| Formula | Symmetry | Case | Method | Remark | Result |
|---|---|---|---|---|---|
| NbMg14Na | P-6m2 | +3% equibiaxial strain in (11-20) | DFT-PBEsol | - | near-Fermi-level density of states (DOS, window half-width ≈ 0.4 eV) 0.563 states/eV per atom; average in-plane stress (tensile positive) 2.118 GPa |
| CoVSi | Pnma | +1% equibiaxial strain in (001) | DFT-PBE | - | near-Fermi-level density of states (DOS, window half-width ≈ 0.4 eV) 0.803 states/eV per atom; energy difference ΔE with respect to the unstrained lattice 2.630 meV atom⁻¹; average in-plane stress (tensile positive) 3.537 GPa |
| Ni4SiGe3 | Pmn21 | -1.5% strain applied along the [001] axis | DFT (LDA) | - | near-Fermi-level density of states (DOS, window half-width ≈ 0.4 eV) 0.278 states/eV per atom; uniaxial stress (tension positive) -2.193 GPa |
| SnNb3S8 | Imm2 | - | PBE+D3(BJ) | doubtful | near-Fermi-level density of states (DOS, window half-width ≈ 0.4 eV) 0.561 states/eV per atom |
| MnO | I-4m2 | +0.75% equibiaxial strain in (001) | DFT (LDA) | doubtful: the average over energy may be far from the value at the Fermi level itself, and can even change the other way | near-Fermi-level density of states (DOS, window half-width ≈ 0.4 eV) 0.103 states/eV per atom |
| Al2Zn3Ge3N8 | Cmm2 | P = 2.5 GPa | PBE+D3 | doubtful | near-Fermi-level density of states (DOS, window half-width ≈ 0.4 eV) 0.023 states/eV per atom |
| Pu2C3-type Lu2C3 | - | - | DFT-PBE | - | near-Fermi-level density of states (DOS, window half-width ≈ 0.4 eV) 0.312 states/eV per atom |
| Pd3Co4Fe7 | P4/mmm | - | DFT (r2SCAN) | - | near-Fermi-level density of states (DOS, window half-width ≈ 0.4 eV) 0.551 states/eV per atom; spin polarization near E_F -55.64 %; highest spin magnetic moment among all atomic sites 3.331 μB |
| SnSi5C4Ge2 | P3m1 | -0.5% strain applied along the [1-100] axis | DFT-PBE | - | near-Fermi-level density of states (DOS, window half-width ≈ 0.4 eV) 0.168 states/eV per atom |
| TiZrSi4 | Pmmn | +2% equibiaxial strain in (010) | TPSS | - | near-Fermi-level density of states (DOS, window half-width ≈ 0.4 eV) 0.288 states/eV per atom |
| CdGeAs2 | Amm2 | -2% biaxial strain in the (001) plane | DFT-PBE | - | near-Fermi-level density of states (DOS, window half-width ≈ 0.4 eV) 0.274 states/eV per atom; energy difference ΔE with respect to the unstrained lattice 3.917 meV atom⁻¹; average in-plane stress (tensile positive) -1.164 GPa |
| ZnAl2P2I2 | R3m | at 1 GPa | DFT (LDA) | - | near-Fermi-level density of states (DOS, window half-width ≈ 0.4 eV) 0.303 states/eV per atom |
| VTiO4 | P21/c | [100] axis strained by -2.4%, remaining dimensions unchanged | DFT (LDA) | - | near-Fermi-level density of states (DOS, window half-width ≈ 0.4 eV) 0.439 states/eV per atom; spin polarization near E_F 74.64 %; highest spin magnetic moment among all atomic sites 0.859 μB |
| PdMg2 | P6222 | - | DFT-PBEsol | - | near-Fermi-level density of states (DOS, window half-width ≈ 0.4 eV) 0.360 states/eV per atom |
| CdCu3S4 | P3m1 | - | LAK | - | near-Fermi-level density of states (DOS, window half-width ≈ 0.4 eV) 0.671 states/eV per atom |
| Co9WTa2 | R3m | - | r²SCAN+rVV10 | - | near-Fermi-level density of states (DOS, window half-width ≈ 0.4 eV) 0.821 states/eV per atom |
| CuAgRbBr4 | P42/mmc | -2% equibiaxial strain in (100) | DFT-PBEsol | - | near-Fermi-level density of states (DOS, window half-width ≈ 0.4 eV) 0.191 states/eV per atom; energy difference ΔE with respect to the unstrained lattice 2.404 meV atom⁻¹; average in-plane stress (tensile positive) -0.547 GPa |
| Pb2Pt | P31m | - | DFT (LDA) | - | near-Fermi-level density of states (DOS, window half-width ≈ 0.4 eV) 0.515 states/eV per atom |
| GeSi9C2 | P3m1 | +2.25% (0001) biaxial strain, out-of-plane dimension fixed | DFT (r2SCAN) | - | near-Fermi-level density of states (DOS, window half-width ≈ 0.4 eV) 0.061 states/eV per atom |
| TiZr3Hf2N6 | Cm | - | DFT-PBE | - | near-Fermi-level density of states (DOS, window half-width ≈ 0.4 eV) 0.351 states/eV per atom |
| Al3Ag6Au5 | P3m1 | lattice parameters set to Au5Ag6In3 values | DFT-PBEsol | - | near-Fermi-level density of states (DOS, window half-width ≈ 0.4 eV) 0.277 states/eV per atom |
| Ga7CCl12 | R-3 | P = 8 GPa | DFT (LDA) | - | near-Fermi-level density of states (DOS, window half-width ≈ 0.4 eV) 0.172 states/eV per atom |
| W3TaS8 | Pmm2 | +2% (010) biaxial strain, out-of-plane dimension fixed | PBE+D3(BJ) | - | near-Fermi-level density of states (DOS, window half-width ≈ 0.4 eV) 0.212 states/eV per atom; energy difference ΔE with respect to the unstrained lattice 12.11 meV atom⁻¹; average in-plane stress (tensile positive) 5.396 GPa |
| Ga3Nd | Pm-3m | - | DFT-PBEsol | - | near-Fermi-level density of states (DOS, window half-width ≈ 0.4 eV) 1.618 states/eV per atom; highest spin magnetic moment among all atomic sites 3.004 μB |